Within DFT (PBE), Hf3 O8 W1 (space group Cmmm) (remark: doubtful: it includes the strain energy of another functional's geometry) is found to have a formation enthalpy of -2.90 eV atom⁻¹.